First-principles data

LAK run on hexagonal CrHfN2 [P-6m2, no. 187], constrained to the HfTiN2 lattice finished: magnetization M = 0.55 μB per atom
DFT (PBE) run on orthorhombic NiPdMnFe [Pmmm, no. 47] finished: magnetization M = 1.86 μB per atom
DFT (r2SCAN) run on hexagonal ReWTe4 [P-6m2, no. 187], at a pressure of 0.5 GPa finished: magnetization M = 0.16 μB per atom
DFT (r2SCAN) run on trigonal NiCo2Mn3 [P-3m1, no. 164] finished: magnetization M = 2.19 μB per atom